Computed values

BN in F-43m, recoiling N atom, bonded to 4 B, 184-atom cell at 0 K, kicked along [-0.2 -1 -0.57], 29° from pointing at a bonded neighbour, on a line that passes 0.8 Å from the B atom 1.4 Å ahead, one trajectory after a recoil of 35.7 eV / r²SCAN molecular dynamics / PKA displacement at t = 26.31 fs 2.40 angstrom / PKA displacement at t = 39.61 fs 2.49 angstrom / PKA displacement at t = 59.68 fs 2.03 angstrom / PKA displacement at t = 88.36 fs 2.14 angstrom / PKA displacement at t = 130.5 fs 2.17 angstrom
Sb₂Te₃ (antimony telluride), recoiling Te atom, tetradymite, 3 × Sb coordination, 140-atom box at 0 K, r2SCAN+rVV10 equilibrium lattice, recoil about 3° off [10-10] and 64° off a bond, impact parameter 1.8 Å to the Sb atom 4.9 Å downstream, one 8.29 eV trajectory / r²SCAN molecular dynamics / PKA displacement at t = 8.04 fs 0.28 angstrom / PKA displacement at t = 11.25 fs 0.40 angstrom / PKA displacement at t = 17.72 fs 0.62 angstrom / PKA displacement at t = 24.34 fs 0.84 angstrom / PKA displacement at t = 34.59 fs 1.18 angstrom / PKA displacement at t = 52.88 fs 1.73 angstrom